Calculated properties

Crystal & Case & Functional & Remark & Quadrupole coupling C_Q of ⁷¹Ga [MHz] & Field-gradient asymmetry η \\
\hline
amorphous In-Ga oxide (In:Ga = 2:1) & Ga atom (with a share of the trapped electrons; neighbours O at 1.82, 1.86, 1.92 and 1.94 Å; nearest metal In at 3.01 Å; 1.99 Å from the defect) at an O vacancy (charge 0; the missing O was bonded to 1 In and 2 Ga; nearest metals Ga at 1.7 Å, Ga at 2.0 Å, In at 2.4 Å, In at 2.9 Å and Ga at 3.7 Å) & HSE06 on r2SCAN geometries & such values missed their lab check; a learned potential made the glass; it may ionize in a larger cell & 14.9 & 0.83 \\